Relaxed structures from a DFT study of Se on N's site at the threading edge (a-type) dislocation in GaN (P63mc)

They can include metastable forms and reference structures, such as a clean host or a free molecule. Learned potentials proposed many of the starting structures, and made any amorphous part.

The defect in the dipole's cell (Ga340N339Se, charge +1), relaxed in r2SCAN:
680
Lattice="27.1054 0 -0.0001 1.511 27.6512 -0.0001 0 0 10.3674" pbc="T T T"
Ga 26.255 1.755 -0.001
Ga 4.125 4.735 -0.001
Ga 7.865 4.754 0
Ga 19.519 6.994 -0.001
Ga 21.074 9.733 0.007
Ga 17.957 9.767 0.005
Ga 24.183 9.81 0.006
Ga 14.905 9.94 0
Ga 27.2 10.04 0
Ga 11.891 10.131 0
Ga 19.479 12.443 0.006
Ga 22.621 12.465 0.006
Ga 16.487 12.69 0.004
Ga 25.597 12.761 0.003
Ga 13.494 12.896 0.001
Ga 1.451 13.056 0
Ga 10.524 13.125 -0.001
Ga 18.056 15.427 0.001
Ga 24.014 15.472 0.001
Ga 15.07 15.662 0.005
Ga 26.988 15.766 0.004
Ga 12.075 15.865 0.002
Ga 2.9 15.975 0.002
Ga 9.045 16.017 0.001
Ga 5.97 16.058 0
Ga 16.661 18.43 0.005
Ga 25.399 18.494 0.005
Ga 13.674 18.613 0.006
Ga 1.297 18.691 0.007
Ga 4.387 18.8 0.003
Ga 7.507 18.819 0.002
Ga 10.614 18.751 0.004
Ga 18.826 21.184 0.005
Ga 23.234 21.205 0.004
Ga 15.564 21.302 0.004
Ga 26.511 21.349 0.004
Ga 2.66 21.495 0.001
Ga 9.116 21.546 0
Ga 12.333 21.454 0.001
Ga 5.894 21.562 0
Ga 21.031 23.728 0.01
Ga 17.511 23.925 0.007
Ga 24.56 23.943 0.007
Ga 14.136 24.086 0.001
Ga 27.956 24.11 0.001
Ga 4.201 24.247 0
Ga 10.805 24.231 0
Ga 7.507 24.287 -0.001
Ga 19.341 26.505 0
Ga 22.722 26.506 0
Ga 15.931 26.673 0.002
Ga 26.148 26.676 0.002
Ga 2.448 26.846 0
Ga 12.548 26.843 0
Ga 19.461 18.31 0.107
Ga 22.599 18.329 0.11
Ga 21.039 14.85 0.166
N 5.212 7.798 1.949
N 17.973 9.799 1.949
N 21.078 9.761 1.95
N 24.174 9.841 1.948
N 14.905 9.955 1.948
N 11.877 10.148 1.945
N 27.211 10.053 1.943
N 3.035 10.378 1.923
N 8.943 10.422 1.923
N 5.988 10.653 1.899
N 19.521 12.533 1.94
N 22.578 12.554 1.939
N 16.506 12.704 1.946
N 25.578 12.774 1.943
N 13.509 12.918 1.946
N 1.435 13.069 1.938
N 10.533 13.139 1.938
N 4.437 13.296 1.929
N 7.526 13.317 1.929
N 18.052 15.428 1.93
N 24.017 15.471 1.929
N 15.084 15.689 1.949
N 26.972 15.787 1.946
N 12.088 15.883 1.944
N 2.886 15.993 1.94
N 9.058 16.035 1.94
N 5.97 16.072 1.939
N 16.679 18.447 1.942
N 25.378 18.505 1.94
N 13.677 18.627 1.948
N 1.293 18.701 1.946
N 4.386 18.805 1.946
N 7.51 18.825 1.946
N 10.619 18.761 1.947
N 18.578 21.176 1.934
N 23.475 21.197 1.933
N 19.52 1.53 1.963
N 16.188 1.588 1.964
N 22.86 1.573 1.964
N 12.813 1.748 1.964
N 26.255 1.726 1.963
N 2.563 1.91 1.966
N 9.419 1.927 1.966
N 5.995 2.088 1.973
N 17.879 4.273 1.959
N 21.165 4.258 1.959
N 24.476 4.329 1.96
N 14.581 4.369 1.96
N 0.735 4.492 1.962
N 11.239 4.537 1.963
N 4.17 4.708 1.97
N 7.817 4.728 1.971
N 19.523 6.997 1.954
N 22.735 7.019 1.954
N 16.318 7.066 1.955
N 25.96 7.136 1.954
N 13.118 7.213 1.955
N 2.095 7.361 1.951
N 9.89 7.416 1.952
N 6.78 7.809 1.95
N 21.037 15.234 2.009
N 19.554 18.143 1.982
N 22.505 18.16 1.983
N 15.488 21.306 1.953
N 26.583 21.349 1.953
N 2.681 21.488 1.953
N 9.113 21.54 1.953
N 12.313 21.452 1.953
N 5.899 21.554 1.953
N 21.03 23.65 1.984
N 17.506 23.898 1.971
N 24.564 23.913 1.97
N 14.133 24.067 1.962
N 27.959 24.086 1.962
N 4.2 24.226 1.96
N 10.807 24.213 1.96
N 7.507 24.271 1.96
N 19.347 26.466 1.971
N 22.716 26.465 1.97
N 15.934 26.643 1.966
N 26.146 26.641 1.965
N 2.446 26.815 1.963
N 12.551 26.817 1.964
N 5.833 26.969 1.965
N 9.179 26.97 1.966
Ga 19.916 19.992 2.522
Ga 22.141 20.008 2.523
Ga 17.847 0.68 2.591
Ga 21.193 0.678 2.591
Ga 14.465 0.833 2.592
Ga 24.591 0.829 2.592
Ga 0.893 1.002 2.593
Ga 11.08 1.007 2.593
Ga 4.311 1.172 2.59
Ga 7.679 1.175 2.59
Ga 16.212 3.437 2.591
Ga 19.518 3.379 2.592
Ga 22.833 3.42 2.591
Ga 12.874 3.589 2.591
Ga 26.192 3.564 2.592
Ga 2.488 3.75 2.596
Ga 9.495 3.771 2.595
Ga 5.996 3.968 2.596
Ga 17.903 6.114 2.593
Ga 21.135 6.097 2.593
Ga 14.678 6.212 2.592
Ga 24.379 6.168 2.592
Ga 0.536 6.327 2.591
Ga 11.445 6.378 2.59
Ga 3.822 6.531 2.591
Ga 8.173 6.554 2.592
Ga 19.516 8.831 2.598
Ga 16.392 8.904 2.597
Ga 22.653 8.851 2.598
Ga 25.767 8.967 2.598
Ga 13.319 9.056 2.595
Ga 1.704 9.185 2.596
Ga 10.289 9.247 2.595
Ga 4.612 9.554 2.588
Ga 7.378 9.572 2.587
Ga 17.966 11.624 2.602
Ga 21.058 11.583 2.602
Ga 24.145 11.666 2.602
Ga 14.94 11.796 2.595
Ga 27.157 11.892 2.593
Ga 11.943 11.998 2.592
Ga 3.01 12.197 2.591
Ga 8.972 12.242 2.591
Ga 5.989 12.407 2.59
Ga 19.467 14.335 2.622
Ga 22.62 14.356 2.621
Ga 16.491 14.536 2.595
Ga 25.59 14.604 2.594
Ga 13.518 14.765 2.593
Ga 1.443 14.898 2.593
Ga 10.527 14.97 2.592
Ga 4.449 15.099 2.593
Ga 7.507 15.121 2.593
Ga 21.036 17.082 2.551
Ga 18.022 17.238 2.593
Ga 24.05 17.28 2.594
Ga 15.113 17.535 2.6
Ga 26.954 17.623 2.6
Ga 12.106 17.72 2.594
Ga 2.87 17.815 2.595
Ga 5.955 17.892 2.593
Ga 9.049 17.858 2.593
Ga 16.974 20.272 2.593
Ga 25.09 20.323 2.593
Ga 1.124 20.525 2.59
Ga 13.851 20.459 2.589
Ga 4.311 20.632 2.59
Ga 10.688 20.592 2.59
Ga 7.504 20.653 2.59
Ga 19.151 22.943 2.599
Ga 22.913 22.961 2.598
Ga 15.755 23.13 2.588
Ga 26.324 23.167 2.589
Ga 2.567 23.317 2.589
Ga 12.429 23.284 2.589
Ga 5.866 23.387 2.589
Ga 9.143 23.375 2.589
Ga 21.031 25.561 2.59
Ga 17.592 25.734 2.593
Ga 24.478 25.746 2.593
Ga 14.2 25.903 2.591
Ga 27.891 25.918 2.592
Ga 4.171 26.065 2.59
Ga 7.506 26.113 2.59
Ga 10.834 26.055 2.59
N 17.909 6.122 4.545
N 21.128 6.108 4.546
N 14.705 6.214 4.544
N 24.352 6.176 4.544
N 0.453 6.32 4.54
N 11.531 6.365 4.54
N 3.564 6.49 4.52
N 8.437 6.511 4.52
N 19.514 8.833 4.541
N 16.397 8.898 4.539
N 22.646 8.853 4.54
N 13.339 9.042 4.537
N 25.748 8.961 4.536
N 1.664 9.166 4.531
N 10.332 9.224 4.532
N 4.54 9.539 4.5
N 7.453 9.557 4.5
N 17.961 11.618 4.539
N 21.057 11.583 4.54
N 24.147 11.66 4.538
N 14.936 11.781 4.537
N 27.16 11.88 4.534
N 11.941 11.979 4.536
N 3.005 12.193 4.522
N 8.979 12.236 4.523
N 5.989 12.372 4.51
N 19.469 14.322 4.533
N 22.619 14.344 4.532
N 16.492 14.527 4.537
N 25.591 14.596 4.535
N 13.515 14.747 4.538
N 1.446 14.889 4.532
N 10.522 14.959 4.533
N 4.454 15.084 4.527
N 7.5 15.105 4.527
N 21.038 17.016 4.489
N 18.057 17.233 4.511
N 24.018 17.276 4.511
N 15.141 17.52 4.544
N 26.928 17.614 4.541
N 12.116 17.71 4.54
N 2.86 17.807 4.537
N 9.048 17.849 4.537
N 5.95 17.886 4.536
N 20.248 19.899 4.544
N 21.813 19.911 4.544
N 24.932 20.305 4.55
N 13.904 20.454 4.549
N 28.178 20.524 4.548
N 4.294 20.636 4.546
N 10.703 20.591 4.546
N 7.502 20.656 4.545
N 17.844 0.701 4.558
N 21.196 0.702 4.558
N 14.467 0.855 4.555
N 24.588 0.856 4.555
N 0.89 1.03 4.556
N 11.082 1.029 4.557
N 4.315 1.205 4.561
N 7.675 1.205 4.561
N 19.518 3.396 4.552
N 22.83 3.441 4.552
N 16.214 3.454 4.552
N 12.884 3.604 4.552
N 26.181 3.584 4.552
N 2.474 3.765 4.559
N 9.51 3.781 4.559
N 5.996 4.027 4.572
N 17.136 20.251 4.551
N 19.202 22.954 4.569
N 22.864 22.974 4.568
N 15.781 23.133 4.558
N 26.299 23.174 4.557
N 2.556 23.333 4.553
N 12.438 23.295 4.553
N 5.863 23.402 4.551
N 9.144 23.387 4.551
N 21.031 25.586 4.567
N 17.599 25.75 4.56
N 24.471 25.766 4.559
N 14.204 25.922 4.556
N 27.885 25.942 4.556
N 4.172 26.092 4.556
N 7.506 26.134 4.554
N 10.832 26.078 4.556
Ga 4.886 7.715 5.084
Ga 7.111 7.731 5.085
Ga 21.038 15.206 5.102
Ga 19.612 18.134 5.087
Ga 22.451 18.151 5.087
Ga 16.184 1.615 5.182
Ga 19.519 1.555 5.182
Ga 22.863 1.604 5.182
Ga 12.813 1.772 5.182
Ga 26.253 1.755 5.183
Ga 2.56 1.935 5.182
Ga 9.424 1.948 5.182
Ga 5.996 2.122 5.179
Ga 17.878 4.288 5.181
Ga 21.163 4.274 5.181
Ga 24.47 4.348 5.18
Ga 14.586 4.383 5.179
Ga 0.717 4.506 5.177
Ga 11.258 4.547 5.176
Ga 4.125 4.735 5.183
Ga 7.865 4.754 5.183
Ga 19.52 7.001 5.183
Ga 22.722 7.023 5.182
Ga 16.328 7.067 5.181
Ga 25.916 7.136 5.179
Ga 13.163 7.209 5.178
Ga 1.95 7.35 5.179
Ga 10.04 7.402 5.178
Ga 17.968 9.789 5.187
Ga 21.074 9.754 5.188
Ga 24.172 9.832 5.187
Ga 14.906 9.941 5.185
Ga 27.199 10.041 5.185
Ga 11.893 10.131 5.183
Ga 3.015 10.375 5.178
Ga 8.968 10.418 5.178
Ga 5.991 10.575 5.165
Ga 19.512 12.514 5.2
Ga 22.587 12.536 5.2
Ga 16.491 12.689 5.188
Ga 25.594 12.76 5.187
Ga 13.497 12.896 5.184
Ga 1.448 13.057 5.183
Ga 10.525 13.126 5.183
Ga 4.454 13.267 5.181
Ga 7.514 13.288 5.181
Ga 18.042 15.42 5.205
Ga 24.029 15.464 5.205
Ga 15.072 15.665 5.187
Ga 26.987 15.768 5.186
Ga 12.077 15.866 5.187
Ga 2.899 15.975 5.186
Ga 9.045 16.017 5.185
Ga 5.97 16.058 5.184
Ga 16.719 18.421 5.2
Ga 25.341 18.482 5.2
Ga 13.691 18.611 5.189
Ga 1.28 18.689 5.189
Ga 4.381 18.799 5.186
Ga 7.507 18.818 5.186
Ga 10.62 18.751 5.187
Ga 18.833 21.14 5.195
Ga 23.226 21.162 5.194
Ga 15.569 21.294 5.185
Ga 26.506 21.341 5.185
Ga 2.658 21.494 5.185
Ga 9.116 21.545 5.184
Ga 12.335 21.452 5.185
Ga 5.893 21.561 5.184
Ga 21.031 23.715 5.192
Ga 17.516 23.912 5.19
Ga 24.555 23.931 5.19
Ga 14.138 24.083 5.185
Ga 27.954 24.107 5.185
Ga 4.2 24.246 5.183
Ga 10.806 24.23 5.183
Ga 7.507 24.287 5.183
Ga 19.342 26.501 5.184
Ga 22.721 26.503 5.184
Ga 15.933 26.669 5.185
Ga 26.146 26.673 5.186
Ga 2.447 26.845 5.184
Ga 12.549 26.842 5.184
Ga 5.837 26.995 5.182
Ga 9.174 26.994 5.182
N 21.037 15.224 7.021
N 19.529 18.145 7.005
N 22.531 18.162 7.004
N 19.52 1.53 7.147
N 16.188 1.588 7.148
N 22.86 1.573 7.148
N 12.813 1.748 7.147
N 26.255 1.726 7.147
N 2.563 1.91 7.149
N 9.42 1.927 7.15
N 17.879 4.273 7.142
N 21.165 4.258 7.142
N 24.476 4.329 7.143
N 14.582 4.369 7.143
N 0.735 4.492 7.145
N 11.239 4.537 7.146
N 19.522 6.998 7.138
N 22.735 7.019 7.138
N 16.319 7.066 7.137
N 25.959 7.136 7.137
N 13.118 7.214 7.138
N 2.095 7.361 7.135
N 9.89 7.416 7.135
N 5.212 7.798 7.133
N 6.78 7.809 7.134
N 17.974 9.8 7.13
N 21.078 9.761 7.132
N 24.174 9.843 7.129
N 14.906 9.956 7.132
N 11.877 10.148 7.128
N 27.211 10.054 7.128
N 3.035 10.378 7.106
N 8.943 10.421 7.106
N 5.988 10.653 7.082
N 19.523 12.537 7.132
N 22.576 12.558 7.132
N 16.505 12.708 7.13
N 25.579 12.778 7.127
N 13.509 12.918 7.129
N 1.435 13.069 7.121
N 10.533 13.139 7.121
N 4.437 13.296 7.112
N 7.526 13.317 7.112
N 18.059 15.437 7.142
N 24.009 15.48 7.142
N 15.087 15.686 7.131
N 26.97 15.784 7.127
N 12.089 15.883 7.128
N 2.884 15.993 7.124
N 9.058 16.035 7.124
N 5.969 16.072 7.123
N 16.687 18.446 7.137
N 25.37 18.504 7.136
N 13.679 18.626 7.13
N 1.29 18.7 7.128
N 4.385 18.805 7.129
N 7.51 18.824 7.129
N 10.62 18.761 7.129
N 18.589 21.167 7.125
N 23.464 21.188 7.125
N 15.49 21.306 7.136
N 26.581 21.348 7.136
N 2.679 21.487 7.137
N 9.113 21.54 7.137
N 12.314 21.451 7.137
N 5.899 21.554 7.137
N 14.134 24.066 7.145
N 27.958 24.085 7.145
N 4.2 24.225 7.144
N 10.807 24.213 7.144
N 7.507 24.27 7.144
N 15.935 26.642 7.149
N 26.145 26.64 7.149
N 2.446 26.815 7.147
N 12.551 26.817 7.147
N 5.833 26.968 7.149
N 9.179 26.969 7.149
N 5.995 2.088 7.156
N 4.17 4.708 7.154
N 7.817 4.728 7.155
N 21.03 23.647 7.168
N 17.508 23.894 7.154
N 24.562 23.909 7.153
N 19.348 26.465 7.154
N 22.715 26.464 7.154
Ga 21.036 17.082 7.319
Ga 19.916 19.945 7.66
Ga 22.14 19.961 7.659
Ga 17.847 0.679 7.774
Ga 21.193 0.678 7.775
Ga 14.465 0.832 7.775
Ga 24.59 0.828 7.776
Ga 0.893 1.002 7.777
Ga 11.08 1.007 7.776
Ga 4.311 1.172 7.774
Ga 7.679 1.174 7.774
Ga 16.212 3.437 7.775
Ga 19.518 3.379 7.775
Ga 22.833 3.42 7.775
Ga 12.875 3.589 7.775
Ga 26.192 3.563 7.775
Ga 2.488 3.75 7.779
Ga 9.495 3.771 7.779
Ga 5.996 3.968 7.779
Ga 17.903 6.114 7.776
Ga 21.135 6.097 7.776
Ga 14.679 6.212 7.775
Ga 24.379 6.168 7.775
Ga 0.536 6.327 7.774
Ga 11.445 6.378 7.773
Ga 3.822 6.531 7.774
Ga 8.173 6.554 7.776
Ga 19.516 8.831 7.779
Ga 16.393 8.904 7.779
Ga 22.654 8.851 7.779
Ga 25.766 8.968 7.779
Ga 13.319 9.056 7.779
Ga 1.704 9.185 7.78
Ga 10.289 9.247 7.779
Ga 4.612 9.554 7.772
Ga 7.378 9.571 7.771
Ga 17.966 11.626 7.777
Ga 21.058 11.581 7.782
Ga 24.145 11.668 7.776
Ga 14.94 11.797 7.779
Ga 27.156 11.894 7.777
Ga 11.943 11.998 7.776
Ga 3.01 12.197 7.775
Ga 8.972 12.242 7.774
Ga 5.989 12.407 7.773
Ga 19.512 14.351 7.771
Ga 22.574 14.372 7.772
Ga 16.496 14.539 7.783
Ga 25.585 14.607 7.782
Ga 13.521 14.765 7.776
Ga 1.441 14.898 7.776
Ga 10.527 14.97 7.775
Ga 4.448 15.099 7.777
Ga 7.507 15.121 7.776
Ga 18.058 17.265 7.779
Ga 24.012 17.307 7.779
Ga 15.117 17.532 7.775
Ga 26.95 17.62 7.775
Ga 12.107 17.721 7.776
Ga 2.868 17.816 7.777
Ga 5.954 17.892 7.776
Ga 9.05 17.858 7.776
Ga 16.977 20.274 7.776
Ga 25.087 20.324 7.775
Ga 1.122 20.524 7.773
Ga 13.853 20.458 7.772
Ga 4.31 20.632 7.773
Ga 10.689 20.591 7.773
Ga 7.504 20.653 7.773
Ga 19.154 22.938 7.776
Ga 22.91 22.957 7.776
Ga 15.756 23.13 7.77
Ga 26.323 23.167 7.771
Ga 2.566 23.316 7.772
Ga 12.429 23.284 7.772
Ga 5.866 23.387 7.773
Ga 9.143 23.375 7.773
Ga 21.031 25.559 7.773
Ga 17.593 25.732 7.774
Ga 24.477 25.744 7.775
Ga 14.2 25.902 7.774
Ga 27.891 25.918 7.775
Ga 4.171 26.065 7.774
Ga 7.506 26.113 7.773
Ga 10.834 26.055 7.774
Se 21.039 16.918 9.611
N 17.843 0.704 9.741
N 21.196 0.704 9.741
N 14.465 0.857 9.739
N 24.589 0.858 9.738
N 0.891 1.031 9.74
N 11.081 1.03 9.74
N 4.315 1.204 9.744
N 7.675 1.205 9.745
N 19.518 3.395 9.735
N 22.831 3.441 9.735
N 16.212 3.454 9.735
N 12.882 3.603 9.735
N 26.183 3.584 9.735
N 2.475 3.764 9.743
N 9.51 3.781 9.743
N 17.907 6.119 9.729
N 21.128 6.104 9.729
N 14.701 6.21 9.727
N 24.354 6.173 9.727
N 0.456 6.317 9.723
N 11.53 6.365 9.724
N 3.565 6.49 9.703
N 8.437 6.511 9.704
N 19.511 8.824 9.724
N 22.649 8.844 9.723
N 16.388 8.887 9.721
N 25.757 8.95 9.718
N 13.337 9.041 9.72
N 1.666 9.166 9.714
N 10.331 9.224 9.715
N 4.541 9.539 9.683
N 7.454 9.556 9.684
N 17.931 11.585 9.714
N 21.056 11.56 9.724
N 24.178 11.627 9.713
N 14.933 11.783 9.721
N 27.163 11.881 9.718
N 11.939 11.978 9.719
N 3.007 12.192 9.706
N 8.978 12.236 9.706
N 5.99 12.372 9.694
N 19.457 14.256 9.714
N 22.63 14.278 9.715
N 16.497 14.532 9.721
N 25.586 14.602 9.72
N 13.514 14.745 9.722
N 1.447 14.887 9.716
N 10.521 14.958 9.716
N 4.454 15.083 9.711
N 7.5 15.104 9.711
N 18.043 17.279 9.719
N 24.031 17.324 9.719
N 15.111 17.514 9.719
N 26.958 17.608 9.717
N 12.106 17.709 9.722
N 2.87 17.807 9.72
N 9.045 17.849 9.72
N 5.952 17.886 9.719
N 20.246 19.933 9.731
N 21.812 19.944 9.731
N 17.134 20.259 9.736
N 24.935 20.314 9.735
N 13.903 20.454 9.733
N 28.18 20.524 9.732
N 4.295 20.636 9.729
N 10.702 20.592 9.73
N 7.502 20.657 9.728
N 19.199 22.98 9.747
N 22.867 23 9.747
N 15.779 23.137 9.741
N 26.301 23.179 9.74
N 2.557 23.334 9.736
N 12.437 23.296 9.737
N 5.863 23.402 9.734
N 9.144 23.388 9.734
N 21.031 25.594 9.75
N 17.597 25.758 9.742
N 24.473 25.773 9.742
N 14.203 25.923 9.74
N 27.887 25.944 9.739
N 4.172 26.092 9.739
N 7.506 26.134 9.738
N 10.831 26.078 9.739
N 5.996 4.027 9.755
Ga 4.886 7.714 10.268
Ga 7.112 7.731 10.269
Ga 5.991 10.575 10.349
Ga 16.183 1.615 10.366
Ga 19.519 1.555 10.366
Ga 22.863 1.604 10.366
Ga 12.812 1.772 10.366
Ga 2.56 1.935 10.366
Ga 9.423 1.949 10.366
Ga 5.996 2.122 10.363
Ga 17.877 4.286 10.365
Ga 21.163 4.272 10.365
Ga 24.471 4.346 10.363
Ga 14.584 4.381 10.363
Ga 0.719 4.504 10.361
Ga 11.258 4.547 10.36
Ga 22.723 7.016 10.366
Ga 16.324 7.06 10.365
Ga 25.921 7.13 10.364
Ga 13.162 7.209 10.362
Ga 1.951 7.35 10.362
Ga 10.04 7.402 10.362
Ga 3.016 10.375 10.362
Ga 8.967 10.417 10.361
Ga 4.455 13.267 10.365
Ga 7.514 13.288 10.365
Ga 5.837 26.995 10.366
Ga 9.174 26.994 10.366
